DFT results

Q: What does r²SCAN+U give for Sr3YFe2O9 (P-3m1, trigonal)?
A: The calculated total gap width in the non-metallic spin channel is 1.62 eV.

Q: What does r²SCAN+rVV10 give for RbEu2Cl6 (P-31m, trigonal)?
A: The calculated total gap width in the non-metallic spin channel is 6.34 eV.

Task: estimate the r²SCAN result for La5B3O13 (P63/m, hexagonal).
Answer: calculated total gap width in the non-metallic spin channel 5.59 eV

Task: estimate the r²SCAN result for Ba2YF8 (C2/m).
Answer: calculated total gap width in the non-metallic spin channel 8.45 eV

Q: What does r²SCAN give for LiBa3PtO6 (R-3c, rhombohedral)?
A: The calculated total gap width in the non-metallic spin channel is 3.18 eV.

Task: estimate the r²SCAN result for Sr2MnPaS6 (P21/c, monoclinic).
Answer: calculated total gap width in the non-metallic spin channel 2.13 eV

Q: What does r²SCAN give for Cs3Sr4F12 (Im-3, cubic)?
A: The calculated total gap width in the non-metallic spin channel is 7.39 eV.

Task: estimate the r²SCAN result for Eu2Si (Pnma).
Answer: calculated total gap width in the non-metallic spin channel 0.53 eV